Simulation summary

Calculations on Hf2Au3Ga3 (Amm2) with MACE-MPA-0 (machine-learned potential) yield a volume of 17.6 Å³ per atom.
Calculations on orthorhombic Fe$_3$Co$_4$Pt (Cmmm) (uniaxial strain ∥ [001]: +1.2%) with PBEsol yield a net magnetic moment of 1.90 μB per atom.
Calculations on orthorhombic SnSi$_3$ (Fmm2) (uniaxial strain ∥ [001]: +2%) with GFN1-xTB (tight binding) yield a volume of 25.6 Å³ per atom.
With GW (G₀W₀@PBE), we obtain for SiGe (Pmma) (-2.4% uniaxial strain along [001], other dimensions held) a calculated smallest direct gap of 0.951 eV.
Calculations on orthorhombic MgZn$_3$O$_4$ (Pmm2) with rigid-ion Morse (force field) (remark: without LO-TO splitting) yield a highest zone-center phonon frequency of 635 cm⁻¹.
Calculations on monoclinic SnSi$_3$C$_2$Ge$_2$ (Pm) with r2SCAN yield a volume of 16.6 Å³ per atom.
With r2SCAN, we obtain for rhombohedral Ba$_3$ZnCrO$_6$ (R-3c) a calculated gap between filled and empty bands at the mesh's k-points, which can be wider than the band gap (0 if under 0.1 eV) of 0.00 eV.
Calculations on monoclinic sodium hydrogen sulfide (NaHS) (P2$_1$/m) (+3.6% shear deformation between [001] and [010]) with PET-MAD-S 1.6+D3(BJ) (machine-learned potential) (remark: without LO-TO splitting) yield a highest zone-center phonon frequency of 2619 cm⁻¹.
Calculations on monoclinic InGa$_3$AlAs$_5$ (C2) (C2 atomic arrangement with 50% mixed pairs) with PBE+D3 yield a mean electron effective mass of 0.04 electron masses.
With PET-OMat-S (machine-learned potential), we obtain for tetragonal Pb$_2$SSe (P4/mmm) (-2.4% biaxial strain parallel to (110)) a volume of 27.4 Å³ per atom.
With PBE, we obtain for ZrPtAs2Cl2 (P2/m) a formation energy of -0.46 eV per atom.
With AM05, we obtain for tetragonal Pb$_2$HfSnO$_6$ (I4mm) (external pressure of 4 GPa) a mean electron effective mass of 0.30 electron masses.